Calculated properties

Cs2Tl2MnO4 (P21/m)
functional: PBE+U
a-axis lattice constant: 6.190 Å
b-axis lattice constant: 6.193 Å
cell parameter along the c axis: 11.32 Å
angle β between the conventional lattice vectors a and c: 101.9 deg

B2 FeCo (Pm3̄m)
functional: GGA-PBE
a-axis lattice constant: 2.843 Å
crystal density: 8.297 g cm⁻³
nearest-neighbor distance averaged over all atoms: 2.462 Å
experiment: a = 2.856 Å (wairauite), density 8.2 g/cm³ (wairauite)